Computed values

Formula & Symmetry & System & Theory & Remark & Result \\
\hline
TiTa2Mo6 & P-31m & - & DFT (r2SCAN) & - & density of states within about 0.2 eV of the Fermi level 0.666 states/eV per atom \\
NaFeGe2O6 & C2/c & neutral Fe vacancy, 40-atom cell & hybrid DFT (HSE06) & not the ground state & theoretical gap between filled and empty levels 0.092 eV; net spin moment of the cell 12 μB; largest spin moment on one atom 4.053 μB \\
Fe2CoNi & R3m & - & hybrid DFT (HSE06) & - & density of states within about 0.2 eV of the Fermi level 0.429 states/eV per atom; spin polarisation near the Fermi level -51.72 %; largest spin moment on one atom 3.101 μB \\
Hf3S4Te2 & P-3m1 & neutral Te-on-Hf antisite defect (TeHf) (3-fold site), 36-atom cell, from the pure elements & PET-OMat-S (machine-learned potential) & doubtful: it includes the strain energy of another functional's geometry & defect formation energy 4.23 eV \\